DFT results

[r2SCAN+rVV10] SnCl2F2 (P-1): average net Bader charge per Sn atom = 2.48 e, average net Bader charge per Cl atom = -0.50 e, average net Bader charge per F atom = -0.74 e
[r²SCAN] C20H14Te2 (C2/c): non-SOC r2SCAN band gap = 2.58 eV
[r²SCAN] Ni6Sc2C (Fm-3m): average net Bader charge per Sc atom = 1.56 e, average net Bader charge per Ni atom = -0.34 e, average net Bader charge per C atom = -1.06 e
[r2SCAN+U] VNbCrO6 (P42nm): zz component of the Cr electric-field-gradient tensor in its principal axis system = -1.18 ×10²¹ V/m², chromium electric field gradient (EFG) asymmetry parameter = 0.96, modulus of the chromium nuclear quadrupole coupling e²Qq/h = 4.27 MHz, frequency of the uppermost Cr NQR line = 2.44 MHz, zz component of the Nb electric-field-gradient tensor in its principal axis system = 4.87 ×10²¹ V/m², niobium electric field gradient (EFG) asymmetry parameter = 0.24
[r²SCAN] CeGdCu2O2Se2 (P4mm): hole effective mass in the ab plane = 15 m0
[r²SCAN] Al3IrTi (Pm-3m): abs(m_spin) on Ti (SOC) = 1.10 μB
[HSE06] C11H19N3O3 (P1): calculated minimum vertical gap between the valence and conduction bands = 6.32 eV, calculated band-gap energy (incl. SOC) = 6.16 eV
[r2SCAN+rVV10] C14H14N2S3 (P-1): elastic constant C24 = -4.4 GPa, elastic constant C25 = 2.5 GPa, elastic constant C26 = -6.3 GPa, elastic constant C34 = -1.3 GPa, elastic constant C35 = -3.8 GPa, elastic constant C36 = 0.1 GPa
[r²SCAN] SnFeOS (P4/nmm): largest local spin moment inside an integration sphere = 3.39 μB
[r2SCAN+rVV10] RbLa2AgTe4 (Cmcm): zz component of the Rb electric-field-gradient tensor in its principal axis system = 1.00 ×10²¹ V/m², rubidium electric field gradient (EFG) asymmetry parameter = 0.84, modulus of the rubidium nuclear quadrupole coupling e²Qq/h = 3.23 MHz, frequency of the uppermost Rb NQR line = 1.79 MHz, zz component of the Ag electric-field-gradient tensor in its principal axis system = -3.16 ×10²¹ V/m², silver electric field gradient (EFG) asymmetry parameter = 0.81
[r²SCAN] PtBa2Ge3 (Fmmm): germanium 4p occupation number per atom = 3.2, EF-referenced center of mass of the occupied Ge 4p partial DOS = -2.60 eV
[r2SCAN+rVV10] NaHIBr (Cm): average net Bader charge per Na atom = 0.87 e, average net Bader charge per H atom = 0.21 e, average net Bader charge per I atom = -0.51 e, average net Bader charge per Br atom = -0.57 e
[r²SCAN] LuHPo (P-6m2): energy above hull (E_hull) = 39 meV/atom, atomization energy per atom = 3.89 eV/atom, ρ = 10.85 g cm⁻³, spin-orbit-corrected formation energy per atom = -0.867 eV/atom
[r²SCAN] Al2AuIr2FeTi2 (P-4m2): atomic volume = 14.4 A^3/atom
[r²SCAN] Ru4YCa (F-43m): real part ε1 of the complex permittivity for 633 nm light = -22, imaginary dielectric function ε2(633 nm) = 30
[r²SCAN] AgPt2Sr4 (Cm): plasma frequency ωp = 2.34 eV, vF,rms = 4.45 ×10⁵ m/s, resistivity–mean free path product (ρλ) = 43.2 ×10⁻¹⁶ Ω m², minimum plasma frequency = 1.71 eV, largest principal value of ωp = 2.84 eV, electrical resistivity times electron mean free path (ρ·λ) for transport along the best axis = 29.9 ×10⁻¹⁶ Ω m²
[r²SCAN] AgSr2Ba (Cmcm): modulus of the strontium nuclear quadrupole coupling e²Qq/h = 7.72 MHz, frequency of the uppermost Sr NQR line = 1.27 MHz, zz component of the Ag electric-field-gradient tensor in its principal axis system = -5.76 ×10²¹ V/m², silver electric field gradient (EFG) asymmetry parameter = 0.82
[r2SCAN+rVV10] AgRbCs2Br5 (Cmc21): orbital-resolved DOS at EF for Ag 4d (eV⁻¹ per Ag atom) = 0.28, orbital-resolved DOS at EF for Br 4p (eV⁻¹ per Br atom) = 0.38
[r2SCAN+U] CrAg2SrF8 (P2/m): electronic DOS at the Fermi energy = 0.089 per eV per atom
[HSE06] TbLiGe (P-62m) (remark: 4f levels left out): calculated band gap = 0.00 eV
[r²SCAN] IrPdNa2F8 (P-1): net magnetization = 0.08 μB/atom
[r²SCAN] NiRh3Ga4 (Fmmm): spectral reflectance R(λ) at 450 nm = 45 %, spectral reflectance R(λ) at 550 nm = 45 %, spectral reflectance R(λ) at 633 nm = 49 %, spectral reflectance R(λ) at 650 nm = 50 %
[r²SCAN] BiP4O12 (C2/c): average Bader volume per Bi atom = 14.5 Å^3, average Bader volume per P atom = 2.8 Å^3, average Bader volume per O atom = 15.8 Å^3
[r²SCAN] VSnNaO5 (C2/c): average net Bader charge per Na atom = 0.90 e, average net Bader charge per Sn atom = 2.63 e, average net Bader charge per V atom = 2.29 e, average net Bader charge per O atom = -1.17 e